DFT results

[rVV10] P2Te5 in C2/m: lowest optical phonon frequency at Γ (imaginary shown as negative) = 42.77 cm⁻¹
[r2SCAN] hafnium fluoride in Fdd2: lowest optical phonon frequency at Γ (imaginary shown as negative) = 73.37 cm⁻¹, relative permittivity εr (electronic contribution, averaged over directions) = 2.225, long-wavelength refractive index n∞ averaged over polarisation directions = 1.492
[HSE06] CaNb2Ir2 in I4/mmm: lowest optical phonon frequency at Γ (imaginary shown as negative) = 123.8 cm⁻¹
[HSE06] NbNi2 in Cmcm, +0.8% biaxial strain in the (001) plane: lowest optical phonon frequency at Γ (imaginary shown as negative) = 31.35 cm⁻¹
[r2SCAN] Au3NbSeTe3 in R3m: lowest optical phonon frequency at Γ (imaginary shown as negative) = 34.68 cm⁻¹, relative permittivity εr (electronic contribution, averaged over directions) = 9.246, long-wavelength refractive index n∞ averaged over polarisation directions = 3.041
[r2SCAN] Hf4Cr in I4/m: lowest optical phonon frequency at Γ (imaginary shown as negative) = 36.24 cm⁻¹
[rVV10] Ge2NiCl6 in P-3: lowest optical phonon frequency at Γ (imaginary shown as negative) = 68.95 cm⁻¹
[PBEsol] Pd2AgZn in Fm-3m, at 16 GPa: lowest optical phonon frequency at Γ (imaginary shown as negative) = 181.4 cm⁻¹
[r2SCAN] Li2CdSiSe3Te in Cm: lowest optical phonon frequency at Γ (imaginary shown as negative) = 50.16 cm⁻¹
[r2SCAN] FeRh2In in P4/mmm, -1.5% uniaxial strain along [100]: lowest optical phonon frequency at Γ (imaginary shown as negative) = 132.3 cm⁻¹
[r2SCAN+D4] CsNaPH in P3m1, at 3 GPa: lowest optical phonon frequency at Γ (imaginary shown as negative) = 112.5 cm⁻¹, relative permittivity εr (electronic contribution, averaged over directions) = 4.423, long-wavelength refractive index n∞ averaged over polarisation directions = 2.103, extraordinary minus ordinary refractive index = -0.033
[r2SCAN] La4SnSe3 in I4/mmm, +1.6% uniaxial strain along [100], other dimensions held: lowest optical phonon frequency at Γ (imaginary shown as negative) = 66.71 cm⁻¹
[r2SCAN] scandium orthovanadate in P2/c: lowest optical phonon frequency at Γ (imaginary shown as negative) = 57.83 cm⁻¹, relative permittivity εr (electronic contribution, averaged over directions) = 6.021, long-wavelength refractive index n∞ averaged over polarisation directions = 2.454
[MACE-MPA-0 (machine-learned potential)] ScAgGa2 in P4/mmm: lowest optical phonon frequency at Γ (imaginary shown as negative) = 83.53 cm⁻¹
[MACE-MPA-0 (machine-learned potential)] Li5Se in P-62m: lowest optical phonon frequency at Γ (imaginary shown as negative) = -43.27 cm⁻¹
[r2SCAN] BaCu3O4 in Cmmm, +3% uniaxial strain along [001]: lowest optical phonon frequency at Γ (imaginary shown as negative) = 103.4 cm⁻¹
[LDA] L21 TiNi2In: lowest optical phonon frequency at Γ (imaginary shown as negative) = 128.6 cm⁻¹
[PBEsol] Nb2W2CN in I-4m2: lowest optical phonon frequency at Γ (imaginary shown as negative) = 143.9 cm⁻¹, phonon-limited basal-plane resistivity at 300 K = 19.62 uOhm cm, phonon-limited electrical resistivity ρc at 300 K = 25.68 uOhm cm, λ = 0.421, electronic mean free path at T = 300 K = 5.962 nm
[PBEsol] ordered Mg0.5Zn0.5Te in Pmc21, +2.4% biaxial strain in the (100) plane: lowest optical phonon frequency at Γ (imaginary shown as negative) = 38.00 cm⁻¹, relative permittivity εr (electronic contribution, averaged over directions) = 7.098, long-wavelength refractive index n∞ averaged over polarisation directions = 2.664
[PBEsol] Ga5N2Sb3 in R3m: lowest optical phonon frequency at Γ (imaginary shown as negative) = 29.48 cm⁻¹
[PET-MAD-S 1.6 (machine-learned potential)] CaOCl in C2/m: lowest optical phonon frequency at Γ (imaginary shown as negative) = 81.37 cm⁻¹, lattice thermal conductivity (κxx + κyy + κzz)/3 at 300 K = 3.366 W/(m·K), mean phonon thermal conductivity κph at 300 K, excluding phonon-isotope scattering = 3.393 W/(m·K)
[PET-OMat-S (machine-learned potential)] Ti2InB6 in R-3m: lowest optical phonon frequency at Γ (imaginary shown as negative) = 149.2 cm⁻¹
[PET-MAD-S 1.6 (machine-learned potential)] ScPb in Cmcm: lowest optical phonon frequency at Γ (imaginary shown as negative) = 38.68 cm⁻¹
[r2SCAN] Hf2TiPt9 in P-3m1, -2.25% biaxial strain in the (0001) plane: lowest optical phonon frequency at Γ (imaginary shown as negative) = 70.14 cm⁻¹